Q: What does r²SCAN+D3(BJ)-ATM give for LaBiGa2O6 (space group R3)?
A: The static relative permittivity is 40.8.

Task: estimate the DFT-PBEsol result for GeZr2O6 (space group Cm).
Answer: static relative permittivity 22.4

Task: estimate the DFT-PBEsol result for Sr4SbPBr2 (space group No. 119) (under 1 GPa pressure) (remark: doubtful).
Answer: static relative permittivity 14.2

Task: estimate the DFT-PBEsol result for lithium hafnium rhodium silicide (LiHfRhSi) (space group No. 216).
Answer: static relative permittivity 26.5

Q: What does DFT-r2SCAN give for Al5PAsSb3 (space group Imm2) (at 3 GPa) (remark: doubtful)?
A: The static relative permittivity is 10.9.

Q: What does DFT-r2SCAN give for MgHfIrTl intermetallic (space group No. 216) (remark: doubtful)?
A: The static relative permittivity is 35.9.

Task: estimate the DFT-r2SCAN result for BaPb3O4 (space group I4mm).
Answer: static relative permittivity 16.2

Q: What does DFT-r2SCAN give for cadmium magnesium oxide (Cd2Mg5O7) (space group No. 160)?
A: The static relative permittivity is 6.8.